Computed values

BiTiPb2Se6 (R-3, No. 148) | PET-OMat-S (machine-learned potential) | G_VRH: 12.99 GPa | E_Hill: 34.80 GPa | c11: 51.90 GPa | c12: 24.65 GPa | c13: 32.21 GPa | c33: 43.89 GPa
Mo5Ti3 (P4/mmm, No. 123) | EAM (force field) | G_VRH: 93.46 GPa | E_Hill: 241.7 GPa | c11: 313.6 GPa | c12: 142.8 GPa | c13: 140.7 GPa | c33: 280.5 GPa
CuMg2 (Fm-3m, No. 225) | CHGNet 0.3.0 (machine-learned potential) | G_VRH: 11.74 GPa | E_Hill: 32.12 GPa | c11: 64.10 GPa | c12: 28.89 GPa | c44: 8.90 GPa | Poisson's ratio (Hill): 0.368
TaNbW6 (Amm2) | PET-OMAD-S (machine-learned potential) | G_VRH: 99.50 GPa | E_Hill: 264.9 GPa | largest normal-mode wavenumber at the simulation cell's Brillouin-zone center: 237.2 cm⁻¹ | energy difference ΔE with respect to the P4/mmm ordered configuration: 0.024 meV per atom | Poisson's ratio (Hill): 0.331 | vL (polycrystal): 4.712 km s⁻¹